First-principles data

* indium gallium antimonide (InGa₄Sb₅) (space group R3m), -1.2% equibiaxial strain in (0001): DFT-r2SCAN (remark: without LO-TO splitting) maximum zone-center phonon frequency (no LO-TO splitting) 225 1/cm
* hafnium titanium oxide (HfTiO₆) (space group Pm): r2SCAN+D3(BJ) (remark: without LO-TO splitting) maximum zone-center phonon frequency (no LO-TO splitting) 998 1/cm
* TiNi2 (space group Cmcm), +2% uniaxial strain along [010]: HISS (remark: without LO-TO splitting) maximum zone-center phonon frequency (no LO-TO splitting) 300 1/cm
* Hf-Nb-Bi compound Hf₂NbBi (space group P4/mmm), fixed Hf₂NbSb cell: DFT-HSE06 (remark: without LO-TO splitting) maximum zone-center phonon frequency (no LO-TO splitting) 215 1/cm
* InBr2 (space group C2/m): rVV10 (remark: without LO-TO splitting) maximum zone-center phonon frequency (no LO-TO splitting) 226 1/cm
* V6Pd2CuAu (space group Amm2), -2% uniaxial strain along [001]: SevenNet-0 (machine-learned potential) (remark: without LO-TO splitting) maximum zone-center phonon frequency (no LO-TO splitting) 323 1/cm
* SnGe₄C (space group I4̄m2), at p = 2 GPa: DFT-PBEsol (remark: without LO-TO splitting) maximum zone-center phonon frequency (no LO-TO splitting) 474 1/cm
* Mg₃ZnSe₂Te₂ (space group R3m): DFT-r2SCAN (remark: without LO-TO splitting) maximum zone-center phonon frequency (no LO-TO splitting) 317 1/cm
* lanthanum lutetium oxide (La₄Lu₂O₉) (space group P3m1): DFT-PBEsol (remark: without LO-TO splitting) maximum zone-center phonon frequency (no LO-TO splitting) 566 1/cm
* Nb2CrMn (space group Fm-3m), +2% uniaxial strain along [001], other dimensions held: PET-OMat-S (machine-learned potential) (remark: without LO-TO splitting) maximum zone-center phonon frequency (no LO-TO splitting) 245 1/cm
* Ag-Pd-Sn compound AgPd₂Sn (space group P4mm): DFT-PBEsol (remark: without LO-TO splitting) maximum zone-center phonon frequency (no LO-TO splitting) 182 1/cm
* scandium hafnium niobium germanide (Sc₂HfNbGe₂) (space group P4̄m2), fixed Sc₂TiNbGe₂ cell: MACE-MPA-0 (machine-learned potential) (remark: without LO-TO splitting) maximum zone-center phonon frequency (no LO-TO splitting) 233 1/cm